Calculated properties

[G0W0@ωB97X-D3(BJ)//ωB97X-D3(BJ)] gaseous SiH3Ph, name: phenylsilane: binding energy of occupied level 7 counted down from the HOMO, degenerate levels counted once = 13.7 eV, binding energy of occupied level 8 counted down from the HOMO, degenerate levels counted once = 14.6 eV, binding energy of occupied level 9 counted down from the HOMO, degenerate levels counted once = 15.4 eV, binding energy of occupied level 10 counted down from the HOMO, degenerate levels counted once = 16.9 eV, binding energy of occupied level 11 counted down from the HOMO, degenerate levels counted once = 18.1 eV, binding energy of occupied level 12 counted down from the HOMO, degenerate levels counted once = 19.8 eV
[HISS] periclase (MgO), Os_Mg center, net spin 0 μB at charge 0 and 1 μB at charge -1 (remark: from an extrapolated curve; such values missed their lab check): Franck–Condon energy EFC in final charge state -1, from the ground-state geometry of initial charge state 0 = 1.95 eV, Huang–Rhys factor in charge state -1, starting from the geometry of charge state 0 = 33
[HSE06 on r2SCAN geometries] amorphous Ga-Zn oxide (Ga:Zn = 2:1), Ga atom (bonded to 4 O at 1.83 to 1.87 Å) (the lower in coupling of 2 such), defect-free, quenched sample 5 (remark: such values missed their lab check; a learned potential made the glass): ⁷¹Ga quadrupole coupling constant (C_Q) = -13.3 MHz
[HSE06 on r2SCAN geometries] amorphous 3:1:2 indium-gallium-zinc oxide, In atom (bonded to 6 O; 3.91 Å from the defect) at an O vacancy (charge +2; the missing O was bonded to 2 In, 1 Ga and 1 Zn; nearest metals In at 2.0 Å, Ga at 2.1 Å, In at 2.6 Å, Zn at 2.8 Å and Zn at 3.2 Å) (remark: such values missed their lab check, which had only other elements; a learned potential made the glass; includes a lasting rearrangement of the glass): nuclear quadrupole interaction constant C_Q(¹¹⁵In) = 125 MHz
[HSE06] 4H-SiC (P63mc), As on Si's site next to Si on C's site, 4H polytype, charge 0, spin 1/2, on the hexagonal site of C and the quasi-cubic site of Si, about Cs symmetry, nucleus: C with 4 Si at 1.87 to 1.90 Å, 3.38 Å from the atom with the most spin (remark: this charge is never the stable one): smallest-magnitude principal component of the carbon-13 HFC tensor = 29.2 MHz, principal ¹³C hyperfine coupling constant of intermediate magnitude = 29.2 MHz, largest-magnitude principal component of the carbon-13 HFC tensor = 30.5 MHz, core polarisation term of the ¹³C isotropic HFCC = 0.47 MHz
[r2SCAN] In-doped wurtzite CdS (P6₃mc) with In on 1.39% of the Cd sites (2.8×10²⁰ cm⁻³), periodic array of neutral dopants, at the undoped r2SCAN+rVV10 lattice (remark: the same calculation in HSE06 missed its lab check): change in the electron optical mass on including SOC (rigid bands of the undoped host filled with as many electrons) = 0.0 %
[r2SCAN on r2SCAN+rVV10 geometries] amorphous phase of La₂Si₂O₇, one H2O molecule, at one cell's lowest site, centred 1.77 Å from the nearest atom of the undisturbed glass, closest contact H to O 1.46 Å (remark: not checked against measurements; a learned potential made the glass; bonds of the glass change; for the intact gas, which may also react with the glass; the energy may include a settling of the glass; a lower site may be missing): dissolution energy (referenced to the free gas, negative if favorable) = -0.67 eV
[binary-encounter-Bethe (BEB) theory on G0W0 levels//ωB97X-D3(BJ)] gaseous Rh(acac)(C2H4), name: (acetylacetonato)(ethylene)rhodium (remark: not checked against measurements): k_ion (Maxwellian electrons, kBT = 2 eV) = 1.7e-15 m³/s, k_ion (Maxwellian electrons, kBT = 3 eV) = 9.7e-15 m³/s, k_ion (Maxwellian electrons, kBT = 5 eV) = 5e-14 m³/s, k_ion (Maxwellian electrons, kBT = 10 eV) = 2.3e-13 m³/s
[harmonic transition-state theory on rev-vdW-DF2] the reaction HCOOH* → COOH* + H* on Rh(111) precovered with 1.9 acac per nm², 1.57 nm² cell, acac: acetylacetonate (remark: this method missed its lab check on clean surfaces' barriers; any barrier to entering the layer is left out): log10 of the reactive uptake coefficient at 300 °C, excluding site blocking by the layer = -0.3
[harmonic transition-state theory on r2SCAN+rVV10//rev-vdW-DF2] the reaction TiCl4* + H* → TiCl3* + HCl* on Al-terminated Al3Ti(110) precovered with 17.1 H per nm², 1.4 nm² cell (remark: the same calculation in rev-vdW-DF2 missed its lab check on clean surfaces' barriers; an adsorbed state may be short-lived; the barrier may be far too high, as the path may not begin at the reactant's lowest pose; the surface itself rearranges; the layer rearranges into a higher form than its reference, and a lower one may exist; the search may have missed a lower arrangement of the layer; may be too fast, as any rise to the separated fragments isn't counted): log10 of the forward reaction rate per site in s⁻¹ at unit coverages and 200 °C = -14.5, log10 of the forward reaction rate per site in s⁻¹ at unit coverages and 300 °C = -9.7, log10 of the forward reaction rate per site in s⁻¹ at unit coverages and 400 °C = -6.3
[HISS] HfO2 (Pca21), C on O's site, on the O site with 4 Hf neighbours at a mean 2.18 Å, net spin 0 μB at charge +4 and 1 μB at charge +3, in a metastable form at charge +4 (remark: it has rearranged away from the named sites; such values missed their lab check): Eem for electron capture at q = +4 (vertical, if radiative) = 2.33 eV, vertical photoionisation energy for electron release from charge state +3 = 5.67 eV, vertical PL energy, valence band hole captured by the defect at q = +3 = 1.30 eV, vertical absorption energy for exciting a valence band electron to the defect at charge +4 = 4.63 eV
[HSE06 ΔSCF on r2SCAN geometries] amorphous 1:3:2 indium-gallium-zinc oxide, Ga atom (neighbours O at 1.81, 1.85, 1.87 and 1.88 Å; nearest metal Ga at 2.79 Å; 3.96 Å from the defect) at an O vacancy (charge +2; the missing O was bonded to 1 In and 2 Ga; nearest metals In at 2.2 Å, Ga at 2.4 Å, Ga at 2.8 Å, Ga at 2.9 Å and Zn at 3.0 Å) (remark: not checked against measurements; a learned potential made the glass; without the cell's charged background, about 0.2 eV higher per unit of positive charge): core-electron binding energy shift ΔCEBE of Ga 2p from the Ga mean in the defect-free film = 0.73 eV
[PBEsol] rutile TiO2 with 1 Lu for Ti and 1 F for O in 16 formula units, lowest arrangement found, stress-free, space group Cm, the ideal rutile cell's axes a ≤ b (remark: not checked against measurements; the rutile cell can't hold a distortion that may lower it; the cell is polar, so this may be a frozen ferroelectric's response; undoped rutile TiO2 comes out much too soft; includes local shifts around the defects): P_ionic from formal oxidation states = 5.6 μC/cm²
[PBEsol on r2SCAN geometries] an extra Zn atom in amorphous SrTiO3, charge 0, mean over cells' lowest sites (remark: not checked against measurements; a learned potential made the glass): E_sol (ref. bulk Zn) = 1.57 eV, solution energy relative to a free Zn atom = -0.01 eV
[rev-vdW-DF2] RhF₆ adsorbed on (110)-oriented, Al/Rh-terminated RhAl after prior adsorption of 9.9 F atoms per nm², 1.01 nm² cell (remark: this method missed its lab check on clean surfaces; the surface itself rearranges; the layer rearranges into a lower form than its reference; an adsorbed state may be short-lived; it may split as it lands; the layer has a lower arrangement that the search missed; the search may have missed a lower arrangement of the layer; may include a further rebuilding of the surface): E_ads (negative if bound) = -6.95 eV
[HSE06] rutile TiO₂, Pd_Ti center, net spin 0 μB at charge 0 and 1 μB at charge -1 (remark: depends on the cell's size; such energies were too low in their lab check): Eem for electron capture at q = 0 (vertical, if radiative) = 0.61 eV, vertical photoionisation energy for electron release from charge state -1 = 2.56 eV
[ωB97X-D3(BJ)] the transition state of the gas-phase protolysis WO(CH3O)2F2 + CH3OH → WO(CH3O)3F + HF, singlet path: interatomic distance R(W-F) of the cleaving bond = 2.33 Å, Mayer bond order of the breaking W–F bond = 0.31, interatomic distance R(H-O) of the cleaving bond = 1.22 Å, Mayer bond order of the breaking H–O bond = 0.45, bond-forming W···O distance = 2.05 Å, MBO of the forming W–O bond = 0.67
[rev-vdW-DF2] SiH₃SiH₂ adsorbate on the Si-terminated (011) surface of IrSi (axis setting b < a < c) precovered with 5.1 F atoms per nm², 1.57 nm² cell (remark: a bond is so stretched that an adsorbate may be little more than its pieces): Bader charge on the adsorbate (net) = 0.98 e, change in surface work function after adsorption = -0.46 eV, highest-frequency harmonic mode of the adsorbate = 2189 cm^-1
[HSE06] orthorhombic Sb₂Se₃, Ag_Sb center, on the 4c site with 6 Se neighbours at a mean 2.95 Å (remark: this charge state isn't settled): shortest Ag–Se bond length, q = -2 = 2.68 Å, displacement of Ag from the lattice site in charge state -2 = 0.67 Å, shortest Ag–Se bond length, q = -4 = 2.72 Å, displacement of Ag from the lattice site in charge state -4 = 0.44 Å
[rev-vdW-DF2 with HSE06 band edges] CuAu-I GaAlAs₂, Niᵢ center, an ordered alloy, with the pure elements as reservoirs (remark: a lower state may be missing; not checked against measurements): defect formation energy at mid-gap = 1.37 eV, most stable charge state with the Fermi level at midgap = 0.00 e
[r2SCAN] trigonal Pt₂Al₃ (#164), freestanding nanowire (growth direction [0001], diameter 1.25 nm), 40 atoms per repeat, as Al24Pt16: density of states at the Fermi level = 0.371 states/(eV atom)
[harmonic transition-state theory on rev-vdW-DF2] elementary step WCl* → W* + Cl* over the silicon-terminated (112) facet of tetragonal WSi₂ with oxygen preadsorbed at 14.5 atoms nm⁻², 1.24 nm² cell (remark: this method missed its lab check on clean surfaces' barriers; the surface itself rearranges; the layer rearranges into a higher form than its reference, and a lower one may exist; an adsorbed state may be short-lived; the layer has a lower arrangement that the search missed; the barrier may be too high, as the path starts above the reactants' lowest state; may include a further rebuilding of the surface; no saddle, and the path may rise further): log10 kb (s⁻¹ per site, unit coverages) at 300 °C = -4.5
[LC-ωPBE-D3(BJ)/SMD//B3LYP-D4] aqueous cleavage of the Si-O bond of Si(C(CH3)3)(OH)2-OSiH3 (a cluster model of a low-k film or a silane's monolayer) by acid hydrolysis with H3O⁺, 3 further explicit waters, etchant at 1 mol/L, associative path (remark: this method missed its lab check; in ωB97M-V/SMD it lies below a neighboring minimum, so is no barrier from that side; probably too high, as the hydronium must stay beside the bond): ΔG‡(TS2) with respect to the separated reactants for Si–O bond scission at 25 °C = 100.4 kJ mol⁻¹
[r2SCAN+rVV10] a single S adatom on monolayer 1T-HfS2 (remark: this method missed its lab check on barriers): lowest-barrier direction's hop activation energy = 0.605 eV